First-principles data

1. La3O2S2 (R-3m): GGA-PBE computed band gap 0.00 eV
2. POF₂ (No. 4): HSE computed band gap 6.98 eV
3. intermetallic LiBaRh (No. 166): r²SCAN energy of formation -0.04 eV/atom
4. Ru₈B₇P (No. 38), compare: mixture: LDA against the same mixture energy in LDA above the mixture of its competing phases 31 meV per atom